First-principles data

MeSO3H adsorbed on bare monoclinic WO3(001), molecularly adsorbed at 0.92 per nm² by RPBE-D3//r2SCAN+rVV10 (remark: not checked against measurements) => adsorption energy (negative if bound) -0.85 eV
Bi at the Σ9 (221)[1-10] symmetric tilt grain boundary in fcc Au, most stable site, one solute atom per 0.77 nm² by r²SCAN => shortest Bi-Au distance from the solute 2.80 Å, Bader charge of the Bi solute 0.82 e, Voronoi volume of the Bi solute 21.0 Å³
bare Mo(110), Ru atom (bonded to 7 C, and to 3 Mo of the surface) of intact adsorbed (benzene)(1,3-cyclohexadiene)ruthenium, coverage 0.89 per nm² by r2SCAN ΔSCF on r2SCAN+rVV10 geometries (remark: not checked against measurements; partly dissociated, with a bond stretched by over 18%; less sure for a transition metal in a compound) => core-level Ru 3d5/2 binding-energy shift (relative to Ru bonded to 10 C in gaseous Ru(C6H6)(chd), after adding the adsorbate-free surface's work function) -0.39 eV, initial-state part of the Ru 3d5/2 shift (relative to Ru bonded to 10 C in gaseous Ru(C6H6)(chd), after adding the adsorbate-free surface's work function) 1.99 eV, final-state (screening) part of the Ru 3d5/2 shift (relative to Ru bonded to 10 C in gaseous Ru(C6H6)(chd), after adding the adsorbate-free surface's work function) -2.38 eV
second transition state in the aqueous cleavage of the Si-N bond of SiF2-NH in the ring SiF2NH(SiH2NH)2 (a cluster model of silicon nitride) by water, 3 further explicit waters, in pure water, associative path; at this point: H transfer by ωB97M-V/SMD//B3LYP-D4 => Si-N Wiberg bond order (bond to the leaving group) 0.69, intrinsic atomic orbital charge on the central Si 1.86 e, intrinsic atomic orbital charge on the leaving N -1.17 e
non-crystalline InGaZnO4, In atom (bonded to 5 O; 3.13 Å from the defect) at interstitial H (charge -1; as H on metal; nearest metals Ga at 1.8 Å, In at 1.9 Å, Ga at 2.7 Å, Zn at 3.0 Å and In at 3.1 Å) by LAK on r2SCAN geometries (remark: such values missed their lab check, which had only other elements; a learned potential made the glass; usually not the lowest form at this charge) => quadrupole coupling C_Q of ¹¹⁵In -184 MHz
reaction (Cp)* → cyclo[CCHCHCHCH]* + H* on Si-terminated TiSi(210) (axes b < c < a) by rev-vdW-DF2 => C-H distance in the transition state (breaking bond) 1.61 Å, magnitude of the transition state's imaginary frequency (rigid slab) 1098 cm-1, net Bader charge on the adsorbate in the transition state -1.14 e, zero-point correction to the forward barrier -0.21 eV
clean GaAs(110) surface, reaction Be (adatom) + Ga (top layer) → Be (top layer) + Ga (adatom) (an adatom's exchange into the top layer), surface supercell of 1.35 nm² by transition-state theory on ωB97M-V//r2SCAN+rVV10 (remark: not checked against measurements) => log10 of the rate constant of crossing the barrier in s⁻¹ (400 °C) 9.8, log10 of the rate constant of crossing the barrier in s⁻¹ (550 °C) 10.3, log10 of the rate constant of crossing the barrier in s⁻¹ (700 °C) 10.7
amorphous SiO2 with 4.1 OH per nm², reaction [C2H5O]* + MoF6 → F* + [C2H5O]MoF5 at a full inhibitor layer of ethanol (bound by EtOH + OH* → C2H5O* + H2O; 3.4 per nm²), 1.45 nm² cell by optB88-vdW//r2SCAN+rVV10 (remark: not checked against measurements; one patch of a glass that a learned potential made; the slab has a lower form) => transition-state energy (relative to the separated reactants) 0.38 eV, activation barrier (from the adsorbed state) 0.88 eV, reaction energy (from the separated reactants to the adsorbed products) -1.15 eV, reaction energy (from the separated reactants to the separated products) -0.37 eV
iridium (Ir) (space group Fm-3m, cubic), Br_i, most favorable position, Br 4-fold coordinated by Ir by r²SCAN => vibrational energy ħω of Br in the fixed host (lowest of three modes) 46 meV, vibrational energy ħω of Br in the fixed host (middle of three modes) 46 meV, vibrational energy ħω of Br in the fixed host (highest of three modes) 46 meV
amorphous mixed oxide of indium, gallium and zinc in the atomic proportions 4:2:3, In atom (neighbours O at 2.12, 2.22, 2.23, 2.24 and 2.60 Å; H at 1.87 Å; nearest metal Zn at 3.36 Å; 1.87 Å from the defect) at interstitial H (charge -1; as H on metal; nearest metals In at 1.9 Å, In at 1.9 Å, Zn at 3.5 Å, Zn at 3.5 Å and In at 3.6 Å) by LAK ΔSCF on r2SCAN geometries (remark: not checked against measurements; a learned potential made the glass; usually not the lowest form at this charge; includes a lasting rearrangement of the glass; without the cell's charged background, about 0.2 eV higher per unit of positive charge) => core-level In 3d binding-energy shift (relative to its element's mean in the defect-free film) 0.24 eV
CH3C(O)O* dissociation to CH2C(O)O* + H* at the (0001) surface of ruthenium by harmonic transition-state theory on optB88-vdW//rev-vdW-DF2 (remark: the same calculation in rev-vdW-DF2 missed its lab check on barriers) => log10 of the forward rate constant in s⁻¹ (200 °C) 3.5, log10 of the forward rate constant in s⁻¹ (300 °C) 5.0, log10 of the forward rate constant in s⁻¹ (400 °C) 6.0, log10 of the backward rate constant in s⁻¹ (300 °C, per site at unit coverages) 6.7
elementary step Mo(NH2)Br2* → Mo(HBr)(NH)Br* on β-Mo2N(001) with Mo/N termination by rev-vdW-DF2 (remark: this method puts whole depositions too far uphill; the program warned about an electronic state) => reaction energy (each species adsorbed separately) 1.73 eV